compound & space group & system & method & remark & result \\
\hline
Cu2As & P4/nmm & - & LDA (VWN) & - & density of states within about 0.2 eV of the Fermi level 0.354 states/eV per atom \\
orthorhombic CaIrAu & Imma & - & hybrid DFT (HSE06) & - & density of states within about 0.2 eV of the Fermi level 0.556 states/eV per atom \\
tetragonal Ti$_3$Zn$_2$Si & P4/mmm & - & hybrid DFT (HSE06) & - & density of states within about 0.2 eV of the Fermi level 0.526 states/eV per atom \\
hexagonal YZrCu$_2$In$_2$ & P$\bar{6}$m2 & - & DFT (r2SCAN) & - & density of states within about 0.2 eV of the Fermi level 0.774 states/eV per atom \\
orthorhombic Sc$_3$Bi$_2$S & Immm & - & DFT-PBEsol & - & density of states within about 0.2 eV of the Fermi level 0.453 states/eV per atom; shear modulus (Hill average) 38.72 GPa; Young's modulus (Hill average) 99.00 GPa; Poisson's ratio (Hill average) 0.278; longitudinal speed of sound in a polycrystal 4.235 km/s; transverse speed of sound in a polycrystal 2.348 km/s \\
tetragonal YScAs & P4/nmm & - & DFT-PBEsol & - & density of states within about 0.2 eV of the Fermi level 0.768 states/eV per atom; shear modulus (Hill average) 59.15 GPa; Young's modulus (Hill average) 144.4 GPa; elastic constant C11 148.4 GPa; elastic constant C12 61.93 GPa; elastic constant C13 42.78 GPa \\
tetragonal NbPdSi & I4mm & - & hybrid DFT (HSE06) & - & density of states within about 0.2 eV of the Fermi level 0.406 states/eV per atom; mean Fermi velocity 4.658 10⁵ m/s \\
tetragonal ordered MnIn$_{0.5}$Ga$_{0.5}$ & P4/mmm & lattice parameters set to Ti$_2$InGa values & r²SCAN-L & - & density of states within about 0.2 eV of the Fermi level 0.793 states/eV per atom; mean Fermi velocity 3.649 10⁵ m/s; spin polarisation near the Fermi level -39.25 %; largest spin moment on one atom 3.511 μB \\
Ca2Rh3As & R-3m & +0.5% biaxial strain in the (0001) plane & DFT (r2SCAN) & - & density of states within about 0.2 eV of the Fermi level 0.488 states/eV per atom; energy relative to the unstrained cell 0.612 meV/atom; mean in-plane stress, positive in tension 1.064 GPa \\
hexagonal BaPt$_3$Si$_2$ & P6/mmm & - & DFT (LDA) & - & density of states within about 0.2 eV of the Fermi level 0.546 states/eV per atom \\
tetragonal RhCu$_2$ & I4/mmm & - & DFT-PBEsol & - & density of states within about 0.2 eV of the Fermi level 1.075 states/eV per atom; mean Fermi velocity 3.162 10⁵ m/s; Drude plasma energy (mean over directions) 5.894 eV; Drude plasma energy (in the basal plane) 6.588 eV; Drude plasma energy (along c) 4.176 eV; resistivity times mean free path, ρλ (mean over directions) 6.795 10⁻¹⁶ Ω m² \\
LaV2Si2C & P4/mmm & on the lattice of LaMo2Si2C & hybrid DFT (HSE06) & - & density of states within about 0.2 eV of the Fermi level 0.491 states/eV per atom \\
rhombohedral InGa$_4$PBi$_4$ & R3m & - & WC & - & density of states within about 0.2 eV of the Fermi level 0.140 states/eV per atom \\
W3VN4 & Pm & - & r²SCAN+SOC & - & density of states within about 0.2 eV of the Fermi level 0.516 states/eV per atom \\
SrRhSi & P4/nmm & - & r²SCAN+rVV10 & - & density of states within about 0.2 eV of the Fermi level 0.451 states/eV per atom \\
rhombohedral SrCu$_4$P$_2$ & R$\bar{3}$m & lattice parameters set to BaCu$_4$P$_2$ values & hybrid DFT (HSE06) & - & density of states within about 0.2 eV of the Fermi level 0.117 states/eV per atom \\
tetragonal Hf$_2$PdIn & P4/mmm & - & WC & - & density of states within about 0.2 eV of the Fermi level 0.760 states/eV per atom; mean Fermi velocity 3.928 10⁵ m/s \\
TiGeSi & Fdd2 & - & DFT-PBEsol & - & density of states within about 0.2 eV of the Fermi level 0.363 states/eV per atom; Drude plasma energy (mean over directions) 4.992 eV; resistivity times mean free path, ρλ (mean over directions) 13.12 10⁻¹⁶ Ω m² \\
NbRuRhGa & F-43m & - & MS0 & - & density of states within about 0.2 eV of the Fermi level 1.105 states/eV per atom; mean Fermi velocity 2.179 10⁵ m/s \\
hexagonal ZrVAs$_2$ & P6$_3$mc & - & hybrid DFT (HSE06) & not the ground state & density of states within about 0.2 eV of the Fermi level 0.206 states/eV per atom; spin polarisation near the Fermi level -21.12 %; largest spin moment on one atom 2.405 μB \\
hexagonal TaRhCo & P6$_3$/mmc & +3% (0001) biaxial strain & MGGAC & - & density of states within about 0.2 eV of the Fermi level 1.001 states/eV per atom \\
orthorhombic ZrMo$_3$C$_2$N$_2$ & Pmmm & - & DFT (LDA) & - & density of states within about 0.2 eV of the Fermi level 0.667 states/eV per atom \\
hexagonal VSe & P$\bar{6}$m2 & - & r²SCAN+rVV10 & - & density of states within about 0.2 eV of the Fermi level 0.852 states/eV per atom; mean Fermi velocity 3.063 10⁵ m/s \\
orthorhombic Y$_2$HfN & Immm & - & WC & - & density of states within about 0.2 eV of the Fermi level 0.832 states/eV per atom; mean Fermi velocity 2.767 10⁵ m/s \\